Computed values

At the r²SCAN on HSE06 geometries level, the Fe_Ga-V_N complex in GaN (charge +1, spin 5/2, about Cs symmetry, nucleus: Ga with 3 N at 1.93 to 1.94 Å, 3.21 Å from the atom with the most spin, mean of 2 alike) shows a ⁶⁹Ga quadrupolar coupling constant C_Q of 47.3 MHz and an atomic spin population (Voronoi partitioning) of 0.051 electrons.